First-principles data

When the initial uptake of tricarbonyl(trimethylenemethane)ruthenium after the inhibitor thiophene (100 Pa; a full layer wherever it stays) on pristine Ru(0001) against a methylated amorphous SiO₂ model of SiOCH bearing 2.8 Si-CH₃ and 1.4 OH groups per nm² (precursor at 10 Pa) is calculated with transition-state theory on r2SCAN+rVV10 (no better than guessing on published processes) (remark: this method missed its lab check on sticking probabilities; first steps on ideal surfaces, not a film's selectivity; one patch of a glass that a learned potential made; the limits are for a further step that takes 1 s or no time; the slab may have a lower form; this approach missed its lab check on selectivity; uptake on Ru(0001) may be too high; uptake on SiOCH may be too low), the log10 uptake-rate ratio, Ru(0001) over SiOCH, at 250 °C (lower bound) is 6.9, the log10 uptake-rate ratio, Ru(0001) over SiOCH, at 350 °C (lower bound) is 4.1, the upper bound of log_10(r_Ru(0001)/r_SiOCH), r = uptake rate, at 250 °C is 8.3 and the upper bound of log_10(r_Ru(0001)/r_SiOCH), r = uptake rate, at 350 °C is 9.1.